Calculations on tetragonal Mn1 Pd3 Pt4 (No. 139) with r2SCAN yield a magnetization M of 0.74 μB per atom. With r2SCAN, we obtain for a hydrogen interstitial defect (H_i) in tetragonal Be1 Ge2 N4 Zn1 (No. 82) (remark: may include the filling of a band) a H binding energy (one added atom) of -2.70 eV. With the study of a defect (r2SCAN+rVV10, against HSE06's band edges), we obtain for interstitial C in Bi2Se3 (C2/m) an E_form (mid-gap Fermi level, growth conditions favoring the defect) of 3.45 eV and a ΔE_f of the interstitial (E_F at mid-gap, μ of the pure element) of 3.45 eV. Calculations on tetragonal Pd4 Se1 (112) (No. 114) (slab: large) with r2SCAN yield an energy of sulfur adsorption with the regularized-restored SCAN (r²SCAN) functional of -1.61 eV. With r2SCAN, we obtain for hexagonal As1 Cr1 Ti1 (No. 189) a max. atomic moment of 2.54 μ_B, a saturation magnetisation μ_0M_s of 0.54 T, an abs((N_↑ − N_↓)/(N_↑ + N_↓)) at E_F of 50 % and a lowest energy among non-FM spin configurations, referenced to FM of 90 meV per magnetic atom. With r2SCANh, we obtain for cubic As1 Ir1 Se1 (No. 198) a theoretical band-gap energy of 2.15 eV. With r2SCAN, we obtain for double perovskite LiBa2ReO6 (No. 225) an E_form of -2.59 eV atom⁻¹. Calculations on trigonal Ga2 Mg2 S3 Se2 (No. 164) with HSE06 yield a theoretical minimum direct band gap of 2.52 eV and a theoretical electronic band gap E_g with SOC included of 2.48 eV. With RPBE, we obtain for t-lanthanum vanadate (100) a DFT (RPBE) adsorption energy for H* of 0.60 eV. With r2SCAN+rVV10, we obtain for ZrNbGa (P63/mmc) a magnetization M of 0.00 μB per atom. With r2SCAN, we obtain for a neutral gallium-site vacancy (VGa) in hexagonal Ga1 N1 Zr2 (No. 194) (under gallium-rich conditions) a formation energy E_f of 2.82 eV. With HSE06, we obtain for CdSiP2 (I-42d) a theoretical minimum direct band gap of 2.01 eV and a theoretical electronic band gap E_g with SOC included of 2.00 eV. In the lab, CdSiP2 (I-42d) shows a smallest direct gap of 2.65 eV (298 K) and a band gap of 2.2 eV (chalcopyrite, 0 K). Calculations on trigonal Bi2 O6 Sr1 (No. 162) with HSE06 with spin-orbit coupling where it matters, over all directions yield a CBM effective mass of 0.43 m_0. Calculations on tetragonal Ba5 Bi5 In4 (No. 104) with r2SCAN+rVV10 yield an E_form of -0.85 eV atom⁻¹. With r2SCAN, we obtain for orthorhombic Mo3 Si3 W2 (110) (No. 72) a work function φ of 4.79 eV. With r2SCAN, we obtain for monoclinic Al10 O19 Si2 (No. 6) an electronic part of the relative permittivity at the r²SCAN level of 2.64.